Simulation summary

SevenNet-l3i5 (machine-learned potential) gives OsTlO3 (No. 148) a bulk modulus B0 of 32 GPa. r²SCAN predicts that the Ga4NP2As (11-20) surface (No. 156) (d_slab = 7.4 Å) has an E_vac − E_CBM of 3.99 eV. r2SCAN+D3(BJ) predicts that La2AsBr2 (No. 164) has an a of 4.313 angstrom, a lattice constant c of 10.04 angstrom, a mass per unit volume of 5.262 g/cm³, an average nearest-neighbor distance of 3.039 angstrom and an average distance from As to its 6 nearest neighbors of 3.006 angstrom. SG4 predicts that Pd5In6 (C2/m) has an electronic density of states near the Fermi level (within about 0.4 eV) of 0.354 states/eV per atom. GGA-PBEsol gives a (001) film of ZrMnGe (thickness ≈ 14 Å, indices referred to the ordered cell, Hf substituted for the outermost Zr) a magnetic moment per atom of 0.31 μB/atom. r²SCAN predicts that Ir substituting for Pt (next to 8 Pt and 4 Zn) in Pt5Pd2Zn (I4/mmm) (1 in 25) has an electronic density of states near the Fermi level (within about 0.4 eV) of 0.883 states/eV per atom. GGA-PBEsol predicts that a (001) film of Ca2PtAs2 (thickness ≈ 10 Å, indices referred to the ordered cell, Sb substituted for the outermost As) has an average nearest-neighbor distance of 2.745 angstrom, a height difference Δz between the highest and lowest atoms of 8.501 angstrom and a distance from a substituent to the closest unsubstituted atom of the slab of 2.666 angstrom. GGA-PBEsol predicts that the (100) surface of Na2SrCoO4 (I-4) (5.7 Å film) has a magnetic moment per atom of 0.38 μB/atom. GGA-PBEsol predicts that Te_As (next to 4 In) in In4Ga3As3Sb4 (No. 1) (1-in-6 replacement) (remark: doubtful) has a ΔE_sub of 0.18 eV. HSE gives TlKS (Pnma) a hole eff. mass (directional harmonic avg.) of 1.848 m₀ and a 50th-percentile optical transition energy of 5.000 eV. r²SCAN gives Ta3SiGe5 (No. 5) a transverse sound velocity vt of the polycrystalline aggregate of 3.354 km s⁻¹ and a ΘD (elastic) of 440.1 K. GAM predicts that Hf5Si4 (No. 193) (remark: doubtful: it includes the strain energy of another functional's geometry) has a ΔHf of -0.93 eV per atom. GGA-PBEsol predicts that the (110) surface of Hg2SSe (I-42d) (6.4 Å film) has a VBM depth below vacuum of 5.39 eV. GGA-PBEsol predicts that v_S^× in In2S (No. 166) (indium-rich, 24 atoms/cell) has an E_form of 0.63 eV. rVV10 gives MoVS4 (No. 8) a volume per atom of 17.9 Å3/atom. GGA-PBEsol gives the (010) surface of La2AlSi (Pmc21) (6.1 Å film) an electronic density of states near the Fermi level (within about 0.2 eV) of 1.175 states/eV per atom.